formula & symmetry & case & functional & remark & result & experiment \\
\hline
orthorhombic N$_{3}$Sc$_{2}$Y & Pmmn & (100) surface plane, 8.1 Å thick film & BEEF-vdW & doubtful: it includes the strain energy of another functional's geometry & surface formation energy 2.6 J/m2 & - \\
cubic HfNi$_{4}$Pt & F$\bar{4}$3m & copper-for-platinum substitution (Cu$_\text{Pt}$), 1 of 4 replaced & DFT-HSE06 & - & density of electronic states g(E) within roughly 0.4 eV on either side of the Fermi level 0.521 states/eV per atom & - \\
monoclinic Cd$_{2}$HgSe$_{2}$Te & Cm & (010) surface plane, 4.4 Å thick film & DFT-HSE06 & - & E$_{vac}$ − E$_{CBM}$ 3.5 eV & - \\
TiRhCu4 & F-43m & Hf substituting for Ti, 1 in 4 & optB88-vdW & - & density of electronic states g(E) within roughly 0.4 eV on either side of the Fermi level 0.623 states/eV per atom & - \\
monoclinic Cd$_{5}$S$_{2}$Se$_{3}$ & C2 & (100) surface plane, 14.2 Å thick film & DFT-HSE06 & - & calculated lowest direct band-gap energy E$_{dir}$ 1.684 eV & - \\
tetragonal AgF$_{6}$V & P4$_{2}$/mcm & - & DFT-HSE06 & - & calculated widest band gap in the vicinity of the Fermi level 2.505 eV; calculated HOMO-LUMO gap 2.505 eV & - \\
Sc4AsTe4 & C2/m & - & TM & doubtful: it includes the strain energy of another functional's geometry & enthalpy of formation -1.3 eV atom⁻¹ & - \\
tetragonal SiZr$_{2}$ & I4/mmm & (100) surface plane, 9.7 Å thick film & mTASK & - & E$_{vac}$ − E$_{F}$ 2.9 eV & - \\
tetragonal Mo$_{5}$Si$_{3}$ & I4/mcm & aluminum-for-silicon substitution (Al$_\text{Si}$) (next to 8 Mo and 2 Si), 1 of 18 replaced & DFT-r2SCAN & - & a-axis length 9.653 angstrom; unit cell dimension c 4.901 angstrom; ⟨d⟩ from the doped site to its 10 NNs 2.593 angstrom; relative change in volume per atom 0.384 % & - \\
Ta4RhGa & I422 & - & DFT-r2SCAN & - & cell volume per atom 17 Å^3/atom & - \\
chalcopyrite As$_{2}$GeZn & - & - & PET-MAD-S 1.6 (machine-learned potential) & - & enthalpy of formation -0.2 eV atom⁻¹ & formation enthalpy -73.2 kJ/mol, or -0.19 eV/atom \\
tetragonal Co$_{5}$Ir$_{4}$ & I4/mmm & - & HISS & - & calculated VBM–CBM gap 0.0 eV & - \\